DFT results

Calculations on the (151) facet of BaCd4Ge2 (Cmmm, #65) with DFT (r2SCAN) yield a vacuum work function of 3.5 eV.
With DD-r2SCANH with spin-orbit coupling, we obtain for Sr4SeS3 (C2/m) a computed band-gap energy of 4.0 eV.
Calculations on FeNd3O6 (Cmc2_1, #36) with Boltzmann equation in r2SCAN+U yield a κ_C/(κ_P + κ_C) at room temperature (r2SCAN+U phonon BTE) of 8.00 % and a mode-averaged phonon linewidth normalized by frequency at room temperature in r2SCAN with a Hubbard U correction of 2.2 %.
Calculations on ordered Sr0.25Ca0.75MgSi2O6 (P2, #3) with r2SCAN+rVV10 yield a static dielectric constant κ of 8.
Calculations on ilmenite-type MgMnO3 (start: r²SCAN) with spin-polarised G₀W₀@r2SCAN yield an energy of the lowest unoccupied d state above the CBM (G0W0 from r2SCAN) of 0.00 eV.
Calculations on CaIr2P2 (P3_221, #154) (temperature: 600, carriers: electrons, doping: 19) with DFT (r2SCAN) yield a computed electronic band gap E_g with SOC included of 0.34 eV.
With DFT (r2SCAN), we obtain for SrZr(BO3)2 (R-3) a κ_L along a at room temperature (BTE, r2SCAN) of 5.21 W/(m K), a lattice contribution to the thermal conductivity along b at room temperature (Boltzmann transport, r2SCAN meta-GGA) of 5.21 W/(m K), a lattice thermal conductivity along the c axis at room temperature (BTE, r2SCAN) of 3.44 W/(m K), a Λ_50 at room temperature (phonon BTE, r2SCAN) of 16.2 nm, a κ_L (avg., isotopically pure, 300 K, r2SCAN-BTE) of 4.68 W/(m K) and a 4-phonon to total scattering rate ratio for heat-carrying modes (phonon BTE, r2SCAN, 300 K) of 9.9 %.
Calculations on GaPt2Sb (P-6m2, #187) with r2SCAN+rVV10 yield a ρ of 12.95 g/cc, a decomposition energy ΔE_d (compound minus competing phases) of 52 meV/atom, an E_coh of 5.05 eV atom⁻¹ and a DOS(E_F) of 0.35 per eV per atom.